Computed values

We ran r²SCAN on Rb2SCl4Br2 (I4/mmm) and found that its elastic constant C13 is 11.53 GPa, its elastic constant C33 is 22.08 GPa, its elastic constant C44 is 10.89 GPa, its Poisson's ratio (Hill average) is 0.262, its longitudinal speed of sound in a polycrystal is 2.875 km/s and its transverse speed of sound in a polycrystal is 1.633 km/s. When Ni3Fe (I4/mmm) is calculated with r²SCAN, the elastic constant C13 is 167.3 GPa, the elastic constant C33 is 298.7 GPa, the elastic constant C44 is 132.1 GPa, the largest spin moment on one atom is 3.134 μB, the Poisson's ratio (Hill average) is 0.297 and the longitudinal speed of sound in a polycrystal is 6.193 km/s. Experiment gives Ni3Fe (phase not stated) an ordered moment of 2.97 μB (for Fe, ordered alloy, order about 0.9 assumed, neutron diffraction). When HfVSe3Te (P3m1) is calculated with rVV10, the elastic constant C13 is 12.85 GPa, the elastic constant C33 is 43.46 GPa, the elastic constant C44 is 12.08 GPa, the largest spin moment on one atom is 1.274 μB and the Poisson's ratio (Hill average) is 0.269. We ran rev-vdW-DF2 on TePCl (P3m1) and found that its elastic constant C13 is 19.45 GPa, its elastic constant C33 is 40.94 GPa, its elastic constant C44 is 17.77 GPa and its Poisson's ratio (Hill average) is 0.242. When HfPdAg (I4mm) is calculated with r²SCAN, the elastic constant C13 is 107.9 GPa, the elastic constant C33 is 243.0 GPa, the elastic constant C44 is 68.05 GPa and the Poisson's ratio (Hill average) is 0.332. When La2Ni17 (R-3m) is calculated with GGA-PBEsol, the elastic constant C13 is 106.2 GPa, the elastic constant C33 is 295.6 GPa, the elastic constant C44 is 69.76 GPa, the largest spin moment on one atom is 0.486 μB, the Poisson's ratio (Hill average) is 0.300 and the longitudinal speed of sound in a polycrystal is 5.508 km/s. When CdHgSe2 (P4/mmm) is calculated with GGA-PBEsol, the elastic constant C13 is 48.45 GPa, the elastic constant C33 is 122.8 GPa, the elastic constant C44 is 22.21 GPa, the Poisson's ratio (Hill average) is 0.334, the longitudinal speed of sound in a polycrystal is 3.532 km/s and the transverse speed of sound in a polycrystal is 1.763 km/s. When Hf2SnV2Te10 (P-3m1) is calculated with rVV10, the elastic constant C13 is 16.49 GPa, the elastic constant C33 is 43.71 GPa, the elastic constant C44 is 9.49 GPa, the largest spin moment on one atom is 1.568 μB and the Poisson's ratio (Hill average) is 0.332. We ran r²SCAN on Tl2CdGeS4 (I-42m) and found that its elastic constant C13 is 16.82 GPa, its elastic constant C33 is 95.55 GPa, its elastic constant C44 is 8.16 GPa, its Poisson's ratio (Hill average) is 0.330, its longitudinal speed of sound in a polycrystal is 2.871 km/s and its transverse speed of sound in a polycrystal is 1.445 km/s. We ran GGA-PBEsol on YGaB2O6 (R-3) and found that its elastic constant C13 is 111.4 GPa, its elastic constant C33 is 206.7 GPa, its elastic constant C44 is 69.60 GPa, its Poisson's ratio (Hill average) is 0.310, its longitudinal speed of sound in a polycrystal is 7.719 km/s and its transverse speed of sound in a polycrystal is 4.051 km/s. When ZrPt2Ni (I4/mmm) is calculated with HSE, the elastic constant C13 is 176.4 GPa, the elastic constant C33 is 331.6 GPa, the elastic constant C44 is 110.8 GPa, the Poisson's ratio (Hill average) is 0.313, the longitudinal speed of sound in a polycrystal is 4.861 km/s and the transverse speed of sound in a polycrystal is 2.537 km/s. When LiHg2GaSe4 (I-4) is calculated with WC, the elastic constant C13 is 39.66 GPa, the elastic constant C33 is 57.39 GPa, the elastic constant C44 is 17.68 GPa, the Poisson's ratio (Hill average) is 0.366, the longitudinal speed of sound in a polycrystal is 3.170 km/s and the transverse speed of sound in a polycrystal is 1.456 km/s. We ran r²SCAN on FeIn5 (I4/mcm) and found that its elastic constant C13 is 34.09 GPa, its elastic constant C33 is 97.21 GPa, its elastic constant C44 is 19.05 GPa, its largest spin moment on one atom is 2.702 μB, its Poisson's ratio (Hill average) is 0.306 and its longitudinal speed of sound in a polycrystal is 3.230 km/s. We ran r²SCAN on Ag3TeS3F (R3m) and found that its elastic constant C13 is 35.65 GPa, its elastic constant C33 is 45.90 GPa, its elastic constant C44 is 2.25 GPa, its Poisson's ratio (Hill average) is 0.448, its longitudinal speed of sound in a polycrystal is 3.080 km/s and its transverse speed of sound in a polycrystal is 0.946 km/s. We ran BEEF-vdW on TlAgSe (P4/nmm) and found that its elastic constant C13 is 19.48 GPa, its elastic constant C33 is 24.07 GPa, its elastic constant C44 is 1.21 GPa and its Poisson's ratio (Hill average) is 0.407. We ran GGA-PBEsol on GaAl4As2Sb3 (I-4m2) and found that its elastic constant C13 is 44.50 GPa, its elastic constant C33 is 88.46 GPa, its elastic constant C44 is 40.23 GPa, its Poisson's ratio (Hill average) is 0.271, its Vickers hardness (empirical estimate) is 4.845 GPa and its longitudinal speed of sound in a polycrystal is 4.859 km/s. We ran GGA-PBEsol on Rb2HCl (P4/mmm) and found that its elastic constant C13 is 5.03 GPa, its elastic constant C33 is 35.42 GPa, its elastic constant C44 is 5.69 GPa, its Poisson's ratio (Hill average) is 0.262, its longitudinal speed of sound in a polycrystal is 3.146 km/s and its transverse speed of sound in a polycrystal is 1.786 km/s. We ran r2SCAN+D3(BJ) on AuGaSSe (P3m1) and found that its elastic constant C13 is 22.92 GPa, its elastic constant C33 is 57.78 GPa, its elastic constant C44 is 3.95 GPa and its Poisson's ratio (Hill average) is 0.346. We ran HSE on Fe2Sn (P-3m1) and found that its elastic constant C13 is 48.44 GPa, its elastic constant C33 is 177.0 GPa, its elastic constant C44 is 27.46 GPa, its largest spin moment on one atom is 3.051 μB, its Poisson's ratio (Hill average) is 0.335 and its longitudinal speed of sound in a polycrystal is 4.282 km/s. When VWMoSe6 (P3m1) (lattice parameters set to NbWMoSe6 values) is calculated with r2SCAN+rVV10, the elastic constant C13 is 12.03 GPa, the elastic constant C33 is 38.74 GPa, the elastic constant C44 is 14.19 GPa, the largest spin moment on one atom is 1.137 μB and the Poisson's ratio (Hill average) is 0.217. We ran GGA-PBEsol on MgZn3STe3 (R3m) and found that its elastic constant C13 is 31.18 GPa, its elastic constant C33 is 95.14 GPa, its elastic constant C44 is 14.86 GPa, its Poisson's ratio (Hill average) is 0.328, its longitudinal speed of sound in a polycrystal is 3.916 km/s and its transverse speed of sound in a polycrystal is 1.983 km/s. We ran r²SCAN on Fe2Co2In (R-3m) and found that its elastic constant C13 is 85.81 GPa, its elastic constant C33 is 267.2 GPa, its elastic constant C44 is 60.05 GPa, its largest spin moment on one atom is 2.987 μB, its orbital moment of the most magnetic element is 0.049 μB and its Poisson's ratio (Hill average) is 0.294. We ran GGA-PBEsol on MnCo2Fe9 (P4/mmm) (remark: doubtful) and found that its elastic constant C13 is 156.2 GPa, its elastic constant C33 is 325.0 GPa, its elastic constant C44 is 209.3 GPa, its largest spin moment on one atom is 1.956 μB, its Poisson's ratio (Hill average) is 0.222 and its longitudinal speed of sound in a polycrystal is 6.766 km/s. When MgZn3SeTe3 (R3m) is calculated with GGA-PBEsol, the elastic constant C13 is 29.48 GPa, the elastic constant C33 is 85.69 GPa, the elastic constant C44 is 17.19 GPa, the Poisson's ratio (Hill average) is 0.314, the longitudinal speed of sound in a polycrystal is 3.888 km/s and the transverse speed of sound in a polycrystal is 2.023 km/s. When GaAl3P3Bi (R3m) is calculated with r²SCAN, the elastic constant C13 is 37.96 GPa, the elastic constant C33 is 147.9 GPa, the elastic constant C44 is 39.20 GPa, the Poisson's ratio (Hill average) is 0.254, the longitudinal speed of sound in a polycrystal is 5.688 km/s and the transverse speed of sound in a polycrystal is 3.266 km/s. When Sr2ZrO2Se2 (I4/mmm) is calculated with DFT-LDA, the elastic constant C13 is 28.57 GPa, the elastic constant C33 is 122.7 GPa, the elastic constant C44 is 34.12 GPa, the Poisson's ratio (Hill average) is 0.242, the longitudinal speed of sound in a polycrystal is 5.351 km/s and the transverse speed of sound in a polycrystal is 3.123 km/s. We ran r²SCAN on Rb2CaCl2I2 (I4/mmm) and found that its elastic constant C13 is 5.83 GPa, its elastic constant C33 is 27.94 GPa, its elastic constant C44 is 4.59 GPa, its Poisson's ratio (Hill average) is 0.279, its longitudinal speed of sound in a polycrystal is 2.947 km/s and its transverse speed of sound in a polycrystal is 1.632 km/s. When NbAg2 (P6/mmm) is calculated with GGA-PBEsol, the elastic constant C13 is 69.00 GPa, the elastic constant C44 is 42.09 GPa, the Poisson's ratio (Hill average) is 0.307, the longitudinal speed of sound in a polycrystal is 4.996 km/s, the transverse speed of sound in a polycrystal is 2.636 km/s and the elastic Debye temperature is 343.5 K. When LaFe2Si (P63/mmc) is calculated with r²SCAN, the elastic constant C13 is 51.08 GPa, the elastic constant C33 is 133.6 GPa, the elastic constant C44 is 14.92 GPa, the largest spin moment on one atom is 2.020 μB, the Poisson's ratio (Hill average) is 0.279 and the longitudinal speed of sound in a polycrystal is 4.161 km/s. We ran r²SCAN on YCo2Sb2 (I4/mmm) and found that its elastic constant C13 is 83.66 GPa, its elastic constant C33 is 171.0 GPa, its elastic constant C44 is 43.87 GPa, its largest spin moment on one atom is 0.984 μB, its orbital moment of the most magnetic element is 0.054 μB and its Poisson's ratio (Hill average) is 0.328. When FeBr4 (I-42m) is calculated with rVV10, the elastic constant C13 is 13.87 GPa, the elastic constant C33 is 22.00 GPa, the elastic constant C44 is 5.07 GPa, the largest spin moment on one atom is 3.202 μB and the Poisson's ratio (Hill average) is 0.387. When AuCu2Ag (I-4m2) is calculated with GGA-PBEsol, the elastic constant C13 is 134.2 GPa, the elastic constant C33 is 198.7 GPa, the elastic constant C44 is 49.19 GPa and the Poisson's ratio (Hill average) is 0.420.